DFT results

monoclinic P21/c Hf₀.₅Zr₀.₅O₂ with 6.25% cation-site Sc doping and 1.56% of O sites vacant for charge compensation, polar-phase (001) in-plane lattice, ε∥ = -3%, this phase in its lowest-energy epitaxial orientation, single quasirandom Hf₁₅Zr₁₅Sc₂O₆₃ supercell
functional: r2SCAN+rVV10
mean atomic charge of Sc from Bader analysis: 2.10 e
mean atomic charge of Hf from Bader analysis: 2.70 e
mean atomic charge of Zr from Bader analysis: 2.67 e
mean atomic charge of O from Bader analysis: -1.35 e

HfO₂ in the orthorhombic Pbcn structure with 3.12% Sc and 3.12% Ta substitution on the cation sublattice, fully relaxed, single Hf₃₀ScTaO₆₄ SQS
functional: r2SCAN+rVV10
mean atomic charge of Sc from Bader analysis: 2.15 e
mean atomic charge of Hf from Bader analysis: 2.74 e
mean atomic charge of Ta from Bader analysis: 3.06 e
mean atomic charge of O from Bader analysis: -1.36 e

monoclinic P21/c HfO₂ with 6.25% cation-site Sc doping and 1.56% of O sites vacant for charge compensation, polar-phase (111) in-plane lattice, ε∥ = +3%, this phase in its lowest-energy epitaxial orientation, single quasirandom Hf₃₀Sc₂O₆₃ supercell
functional: r2SCAN+rVV10
mean atomic charge of Sc from Bader analysis: 2.11 e
mean atomic charge of Hf from Bader analysis: 2.72 e
mean atomic charge of O from Bader analysis: -1.36 e

polar orthorhombic (Pca21) Hf0.5Zr0.5O2 with Sc on 6.25% of the cation sites and F on 3.12% of the anion sites, stress-free, one quasi-random Hf15Zr15Sc2O62F2 cell
functional: r2SCAN+rVV10
mean atomic charge of Sc from Bader analysis: 2.14 e
mean atomic charge of Hf from Bader analysis: 2.73 e
mean atomic charge of Zr from Bader analysis: 2.69 e
mean atomic charge of O from Bader analysis: -1.35 e
mean atomic charge of F from Bader analysis: -0.82 e

Sc-doped antipolar orthorhombic Pbca ZrO₂ with 6.25% Sc on the cation sites and 1.56% charge-compensating O vacancies on the O sites, polar-phase (001) in-plane lattice, ε∥ = -2%, this phase in its lowest-energy epitaxial orientation, single quasirandom Zr₃₀Sc₂O₆₃ supercell
functional: r2SCAN+rVV10
mean atomic charge of Sc from Bader analysis: 2.11 e
mean atomic charge of Zr from Bader analysis: 2.69 e
mean atomic charge of O from Bader analysis: -1.35 e

tetragonal HfO₂ in P42/nmc with Sc at 6.25% of the cation sites, compensating O vacancies at 1.56% and non-compensating O vacancies at 3.12% of the O sites, fully relaxed, single Hf₃₀Sc₂O₆₁ SQS
functional: r2SCAN+rVV10
remark: the tetragonal cell is distorted, and is tetragonal only on average
mean atomic charge of Sc from Bader analysis: 1.98 e
mean atomic charge of Hf from Bader analysis: 2.66 e
mean atomic charge of O from Bader analysis: -1.37 e

Sc/Nb co-substituted Pca2₁ ZrO₂ (Sc on 6.25% of cation sites, Nb on 6.25% of cation sites), fully relaxed, single Zr₂₈Sc₂Nb₂O₆₄ SQS
functional: r2SCAN+rVV10
mean atomic charge of Sc from Bader analysis: 2.14 e
mean atomic charge of Zr from Bader analysis: 2.69 e
mean atomic charge of Nb from Bader analysis: 2.88 e
mean atomic charge of O from Bader analysis: -1.33 e